## HfZrO4 (Pc, monoclinic), C-Ta pair (C_O–Ta_Hf), polar orthorhombic phase, Hf and Zr in alternate (001) planes, charge +3, at a 3-fold site of O, C1 symmetry
r2SCAN results
⟨d(C–O)⟩ over 2 O neighbors of the defect C: 1.498 Å
net μ_spin: 0 Bohr magnetons